Calculated properties

[optB88-vdW//rev-vdW-DF2] AlH(CH3)I adsorbed on Al-terminated Al3Ta(110) (remark: the same calculation in rev-vdW-DF2 missed its lab check): adsorption energy ΔE_ads (exothermic negative) = -2.09 eV, energy of formation from Al(s), CH4(g), HI(g) and H2(g) = -2.19 eV
[HSE06-D3//r2SCAN+rVV10] fluorinated m-HfO2(-111) (18.3 F/nm²) with adsorbed NF3, molecular adsorption, coverage 0.76 nm⁻² (remark: not checked against measurements; the surface is metastable, as it has a lower form): adsorbate binding energy E_b (more negative = stronger binding) = -0.22 eV
[rev-vdW-DF2] CH3F adsorbed on the clean Rh(111) surface, molecular adsorption, coverage 1.01 nm⁻² (remark: the same calculation in r2SCAN+rVV10 missed its lab check): adsorbate binding energy E_b (more negative = stronger binding) = -0.25 eV
[ωB97M-V//r2SCAN+rVV10] SiHMe3 adsorbed on fluorinated α-Al2O3(0001), with 15.3 bridging F per nm², coverage 0.73 per nm², intact (remark: not checked against measurements): adsorbate binding energy E_b (more negative = stronger binding) = -0.31 eV
[HSE06-D3//r2SCAN+rVV10] EtOH adsorbed on bare β-Si3N4(0001), molecular adsorption, coverage 0.67 nm⁻² (remark: not checked against measurements; the surface is metastable, as it has a lower form; at best metastable, as a reacted form is lower in r2SCAN+rVV10): adsorbate binding energy E_b (more negative = stronger binding) = -0.53 eV
[RPBE-D3//r2SCAN+rVV10] C2H2 on a clean silicon (100) surface, p(2×2) reconstruction with asymmetric (buckled) dimers, molecular adsorption, coverage 0.85 nm⁻² (remark: the same calculation in r2SCAN+rVV10 missed its lab check): adsorbate binding energy E_b (more negative = stronger binding) = -2.53 eV
[HSE06-D3//r2SCAN+rVV10] WF6 adsorbed on the clean β-Ga2O3(010) surface, molecular adsorption, coverage 0.73 nm⁻² (remark: not checked against measurements; the surface is metastable, as it has a lower form; at best metastable, as a reacted form is lower in r2SCAN+rVV10; a bond of the surface opens): adsorbate binding energy E_b (more negative = stronger binding) = -2.60 eV
[RPBE] O* on Co(0001) with 1 ML H* in fcc hollows, 1.19 adsorbates per nm² (remark: not checked against measurements; at best metastable, as a reacted form is lower in r2SCAN+rVV10; a bond of the surface opens): adsorbate binding energy E_b (more negative = stronger binding) = -3.80 eV, adsorption energy per half O2 molecule consumed, free O2 as reference = -0.90 eV
[r2SCAN+rVV10//rev-vdW-DF2] adsorbed CH3CH2CH2CH3 on Ru(0001) (remark: the same calculation in rev-vdW-DF2 missed its lab check): adsorption energy ΔE_ads (exothermic negative) = -0.70 eV, formation energy w.r.t. CH4(g) + H2(g) = 1.51 eV
[RPBE] CO adsorbed on the clean Pd(111) surface, molecular adsorption, coverage 0.95 nm⁻² (remark: the same calculation in r2SCAN+rVV10 missed its lab check): adsorbate binding energy E_b (more negative = stronger binding) = -1.65 eV
[vdW-DF2] Zn(C2H5)2 on bare Cu(100), molecular adsorption, coverage 0.99 nm⁻² (remark: the same calculation in r2SCAN+rVV10 missed its lab check): adsorbate binding energy E_b (more negative = stronger binding) = -0.46 eV
[ωB97M-V//r2SCAN+rVV10] atomic O adsorbed on GaAs(100)-(2×2), ending in As-S pairs, 0.78 adsorbates per nm² (remark: not checked against measurements; a bond of the surface opens): adsorbate binding energy E_b (more negative = stronger binding) = -4.91 eV, adsorption energy per half O2 molecule consumed, free O2 as reference = -2.24 eV
[RPBE-D3//r2SCAN+rVV10] α-cristobalite SiO2(101) (4.9 single silanols per nm²) with adsorbed GeCl4, molecular adsorption, coverage 0.61 nm⁻² (remark: the same calculation in r2SCAN+rVV10 missed its lab check): adsorbate binding energy E_b (more negative = stronger binding) = -0.37 eV
[r2SCAN+rVV10] TiF4 adsorbate on a substrate-free MoS2 monolayer, molecular adsorption, coverage 0.72 nm⁻² (remark: not checked against measurements): adsorbate binding energy E_b (more negative = stronger binding) = -0.34 eV
[r2SCAN+rVV10//rev-vdW-DF2] SiH2I2 adsorbed on δ-Ni2Si(100) (b < a < c setting) with Ni termination (remark: the same calculation in rev-vdW-DF2 missed its lab check; an adsorbate has partly split; some starts fell apart, so it may be short-lived): adsorption energy ΔE_ads (exothermic negative) = -2.85 eV, formation energy referenced to gas-phase HI, SiH4 and H2 = -4.26 eV
[rev-vdW-DF2] Ni(PF3)4 adsorbed on Ni/Si-terminated NiSi(010) (axes b < a < c) (remark: this method missed its lab check; the surface itself rearranges): adsorption energy ΔE_ads (exothermic negative) = -0.46 eV, energy of formation from Ni(s), HF(g), PH3(g) and H2(g) = -7.97 eV
[HSE06-D3//r2SCAN+rVV10] MeOH adsorbed on Ge(100)-(2×1), with one Cl on each dimer atom, molecular adsorption, coverage 0.78 nm⁻² (remark: not checked against measurements): adsorbate binding energy E_b (more negative = stronger binding) = -0.30 eV
[RPBE-D3//r2SCAN+rVV10] adsorbed atomic F on an unpassivated amorphous InGaZnO4 surface, 0.86 adsorbates per nm² (remark: not checked against measurements; one small patch, and a learned potential made the glass): adsorbate binding energy E_b (more negative = stronger binding) = -2.49 eV, adsorption energy per half F2 molecule consumed, free F2 as reference = -1.51 eV
[r2SCAN+rVV10//rev-vdW-DF2] AlH(CH3)2 adsorbate on the NiAl(110) slab with mixed Al–Ni termination and a pre-existing Al adlayer of 12.8 atoms/nm², 0.94 nm² surface supercell (remark: the same calculation in rev-vdW-DF2 missed its lab check on clean surfaces): adsorption energy ΔE_ads (exothermic negative) = -1.48 eV, E_ads − E_ads(clean surface), positive if weaker = 0.60 eV
[ωB97M-V//r2SCAN+rVV10] AlMe3 adsorbed on bare zinc-blende ZnS(110), molecular adsorption, coverage 0.82 nm⁻² (remark: the same calculation in r2SCAN+rVV10 missed its lab check; counts from the monomer, though the vapour can be largely dimers): adsorbate binding energy E_b (more negative = stronger binding) = -1.16 eV
[rev-vdW-DF2] HfF4 adsorbed on the clean Mo(110) surface, molecular adsorption, coverage 0.89 nm⁻² (remark: the same calculation in r2SCAN+rVV10 missed its lab check): adsorbate binding energy E_b (more negative = stronger binding) = -1.56 eV
[HSE06-D3//r2SCAN+rVV10] Zr(NEtMe)4 adsorbed on Si0.5Ge0.5(100)-(2×1), with one H on each dimer atom, molecular adsorption, coverage 0.41 nm⁻² (remark: not checked against measurements; one random arrangement of the alloy): adsorbate binding energy E_b (more negative = stronger binding) = -0.93 eV
[r2SCAN+rVV10] BCl3 on clean Ta-terminated θ-TaN(0001), molecular adsorption, coverage 1.12 nm⁻² (remark: this method missed its lab check; the surface is metastable, as it has a lower form; at best metastable, as a reacted form is lower in r2SCAN+rVV10): adsorbate binding energy E_b (more negative = stronger binding) = -2.84 eV
[RPBE-D3//r2SCAN+rVV10] AlMe2Cl adsorbed on bare tetragonal SrTiO3(001), SrO-ended, molecular adsorption, coverage 0.83 nm⁻² (remark: not checked against measurements; the real surface's reconstruction is left out; counts from the monomer, though the vapour can be largely dimers): adsorbate binding energy E_b (more negative = stronger binding) = -3.33 eV
[HSE06-D3//r2SCAN+rVV10] TiCl4 on clean AlN(10-10), molecular adsorption, coverage 1.08 nm⁻² (remark: not checked against measurements; partly dissociated, with a bond stretched by over 18%): adsorbate binding energy E_b (more negative = stronger binding) = -5.22 eV
[HSE06-D3//r2SCAN+rVV10] acetylacetone (enol) adsorbed on bare bixbyite Y2O3(111), coverage 0.52 per nm², intact (remark: at best metastable, as a reacted form is lower in r2SCAN+rVV10): adsorbate binding energy E_b (more negative = stronger binding) = -2.54 eV
[r2SCAN+rVV10//rev-vdW-DF2] SiCl3N(C(CH3)(NCH3))(CH3) adsorbed on Co/Si-terminated CoSi(100) (remark: the same calculation in rev-vdW-DF2 missed its lab check; a lower, chelated state may have been missed; the slab's lower magnetic state isn't used): adsorption energy ΔE_ads (exothermic negative) = -1.51 eV, formation energy w.r.t. CH4(g), NH3(g), SiH4(g), HCl(g) and H2(g) = 0.42 eV
[RPBE] H2S adsorbed on the clean β-Mo2N(001) surface, molecular adsorption, coverage 0.69 nm⁻² (remark: the same calculation in r2SCAN+rVV10 missed its lab check; the surface is metastable, as it has a lower form; at best metastable, as a reacted form is lower in r2SCAN+rVV10; a bond of the surface opens): adsorbate binding energy E_b (more negative = stronger binding) = -0.45 eV
[r2SCAN+rVV10//rev-vdW-DF2] Hacac adsorbed on Al-terminated θ-CuAl2(001), Hacac: acetylacetone (enol) (remark: the same calculation in rev-vdW-DF2 missed its lab check): adsorption energy ΔE_ads (exothermic negative) = -2.10 eV, formation energy referenced to gas-phase CH4, H2O and H2 = 3.92 eV
[r2SCAN+rVV10//rev-vdW-DF2] CH3I adsorbed on the (100) facet of RuAl with Al as the terminating layer (remark: the same calculation in rev-vdW-DF2 missed its lab check): adsorption energy ΔE_ads (exothermic negative) = -0.50 eV, formation energy referenced to gas-phase CH4, HI and H2 = 0.23 eV
[RPBE//rev-vdW-DF2] Si-terminated TiSi(210) slab with SiHBr3 adsorbed (bulk axes b < c < a) (remark: the same calculation in rev-vdW-DF2 missed its lab check; some starts fell apart, so it may be short-lived): adsorption energy ΔE_ads (exothermic negative) = -0.46 eV, formation energy referenced to gas-phase HBr, SiH4 and H2 = -2.52 eV
[r2SCAN+rVV10//rev-vdW-DF2] CO2 on Si-terminated RhSi(011) (MnP prototype, axes b < a < c) (remark: the same calculation in rev-vdW-DF2 missed its lab check): adsorption energy ΔE_ads (exothermic negative) = -0.91 eV, formation energy referenced to gas-phase H2O, CH4 and H2 = 1.41 eV